First-principles data

reaction Rh(EtCp)(chd)* → Rh(EtCp)* + chd* on Rh(211) precovered with 7.9 NH per nm², 1.78 nm² cell, chd: 1,3-cyclohexadiene by harmonic transition-state theory on r2SCAN+rVV10//rev-vdW-DF2 (remark: the same calculation in rev-vdW-DF2 missed its lab check on clean surfaces' barriers; any barrier to entering the layer is left out; the slab's lower magnetic state isn't used; may be too fast, as any rise to the separated fragments isn't counted) => log10 of the reactive sticking coefficient at 300 °C, neglecting site blocking by the layer -0.3